First-principles data

As1 Ga2 In1 P2 [Imm2, #44], (010) facet, d_slab = 18.0 Å; DFT (PBEsol); calculated smallest direct gap 0.896 eV
O4 Ti1 V1 [Cmmm, #65], (010) facet, d_slab = 6.5 Å; DFT (PBEsol); electron work function 5.17 eV
ZnSiN2 [R-3m], (11-20) surface, 7.1 Å film; PET-OMat-S (machine-learned potential); γ_surf 1.97 J/m^2
As3 In5 P2 [R3m, #160]; PET-MAD-S 1.6+D3(BJ) (machine-learned potential); volume per atom 26.9 Å³/atom
C2 Ta1 Ti1 [R-3m, #166], (11-20) facet, d_slab = 9.3 Å; RPBE; near-Fermi-level density of states (DOS, window half-width ≈ 0.2 eV) 0.376 states/eV per atom
InAlPSb [R3m], (11-20) surface, 4.3 Å film; DFT (PBE); mean nearest-neighbor separation 2.474 Å; film thickness measured between the outermost atomic centers 3.270 Å; minimum atomic pair distance r_min 2.312 Å
Co2 Ni1 Pt3 [C2/m, #12], (100) facet, d_slab = 19.6 Å; DFT (PBEsol); γ_surf 2.09 J/m^2
Pt1 S2 Se4 Ta2, two-dimensional structure; r2SCAN+rVV10 (remark: doubtful); electron work function 5.47 eV
B5 Ga1 N5 P1 [P3m1, #156], neutral boron monovacancy (V_B) (site 1 of 5), simulation box of 48 atoms; DFT (PBE); maximum change in position of a host atom 0.149 Å
body-centered tetragonal In; AM05; near-Fermi-level density of states (DOS, window half-width ≈ 0.4 eV) 0.457 states/eV per atom
Ca1 Mg4 O5 [R-3m, #166]; LAK (remark: doubtful: it includes the strain energy of another functional's geometry); heat of formation -2.99 eV atom⁻¹
Zn3S2Se [Imm2], (100) surface, 5.8 Å film; PBE+D4; electron affinity 3.60 eV
Bi3 Ca2 K5 [I4/mmm, #139]; DFT (PBE) (remark: doubtful); arithmetic mean of the Voigt and Reuss shear moduli 9.93 GPa; VRH-averaged elastic modulus E 24.58 GPa; C11 29.86 GPa; C12 10.33 GPa; C13 9.14 GPa; C33 24.31 GPa
Al1 As1 Ga1 Sb1 [R3m, #160], germanium incorporated on the arsenic sublattice (Ge_As), biaxially strained by +2% in the ordered crystal's own (0001) plane, 1 out of 7; DFT (PBE); substitution energy 1.15 eV
Ba3 Bi4 Ca1 F4 S8, two-dimensional structure; DFT (PBE) (remark: doubtful); electron affinity 4.47 eV
Ge1 Si1 Ti1 [Fdd2, #43], (100) facet, d_slab = 6.1 Å; DFT (r2SCAN); near-Fermi-level density of states (DOS, window half-width ≈ 0.2 eV) 0.646 states/eV per atom
C1 Hf4 N3 [Pm-3m, #221]; DFT-LDA; bulk elastic modulus 300 GPa
Co1 Fe3 Ni1 Pd1 [Cm, #8], (010) facet, d_slab = 5.4 Å; DFT (r2SCAN); electron work function 4.63 eV
Mg3 O5 Zn2 [R-3m, #166], neutral magnesium monovacancy (V_Mg) (site 2 of 2), simulation box of 40 atoms; HSE06+D4; calculated maximum gap around the Fermi energy 3.474 eV; calculated occupied-unoccupied gap 0.000 eV; total magnetization of the cell 2 Bohr magnetons; largest atomic spin magnetic moment 0.322 Bohr magnetons
FeGa [Pm-3m], (110) surface, 8.1 Å film; DFT (PBEsol); electron work function 4.60 eV
Ge2SeTe [P21/m]; rev-vdW-DF2; calculated band gap Eg 0.16 eV
As1 P7 Zr4 [Pm, #6]; PET-OMat-S (machine-learned potential); heat of formation -0.95 eV atom⁻¹
fcc Au, (311) facet, d_slab = 11.1 Å; PBE+D3(BJ); electron work function 5.04 eV; vs experiment: Au (Fm-3m): work function 5.1 eV (photoelectric)
Al4 As2 P1 Sb1 [Pmm2, #25], sulfur incorporated on the phosphorus sublattice (S_P), 1 out of 4; DFT (PBEsol); calculated maximum gap around the Fermi energy 0.512 eV; calculated occupied-unoccupied gap 0.000 eV
Ni3Al2 [P4/mmm], Co substituting for Ni (next to 4 Al and 10 Ni), 1 in 24; MACE-MPA-0 (machine-learned potential); substitution energy 0.31 eV
rhombohedral BiFeO3 [R3c, #161]; HSEsol (remark: not the ground state); magnetic moment 1.00 Bohr magnetons per atom; vs experiment: BiFeO3 (perovskite): saturation moment per atom 0.01 μB (in a saturating field, 5 K, weak ferromagnetism of canted antiferromagnet, epitaxial film, SQUID magnetometry)
Ba1 H3 N1 Se6 Sr1 [P-62c, #190]; DFT (PBE) (remark: doubtful: the cell and its end members may not have kept one structure); ΔE_mix vs. P-62m Ba2H3NSe6 and P-62m Sr2H3NSe6 4.969 meV per atom
Ba1 O6 Pb1 Zr2 [Pmm2, #25], lutetium incorporated on the barium sublattice (Lu_Ba), 1 out of 4; DFT (PBE); calculated maximum gap around the Fermi energy 2.784 eV; calculated occupied-unoccupied gap 0.000 eV
L10 NiFe [P4/mmm, #123], (101) facet, d_slab = 6.2 Å; DFT (PBEsol) (remark: doubtful: it includes the strain energy of another functional's geometry); γ_surf 2.49 J/m^2
O2 Pb1 Sn1 [P4mm, #99], two-dimensional structure, N = 2 layers; rev-vdW-DF2 (remark: doubtful); electron affinity 2.16 eV
H3 Li1 Mg1 [R3c, #161], neutral antisite lithium on the magnesium sublattice (Li_Mg), simulation box of 70 atoms; DFT (PBE); total magnetization of the cell 1 Bohr magnetons; largest atomic spin magnetic moment 0.029 Bohr magnetons
cubic antiperovskite Sr3NBi; PET-OMAD-S (machine-learned potential); largest normal-mode wavenumber at the simulation cell's Brillouin-zone center 408.6 cm⁻¹